Computed values

Compound & Case & Method & Remark & Heat of reaction ΔH at 298 K [kJ/mol] \\
\hline
gas-phase reaction HN(CH3)2 + Si(OCH3)(OSiH3)3 → Si(OH)(OSiH3)3 + N(CH3)3 & second reactant: a molecular model of a methoxy group; surface modeled: silica & CCSD(T)//ωB97X-D3(BJ) & not checked against measurements & -43.2 \\